Crystal, Symmetry, Functional, Density of states within about 0.4 eV of the Fermi energy [states/eV per atom]
LaPdGeN, #129, r²SCAN, 0.362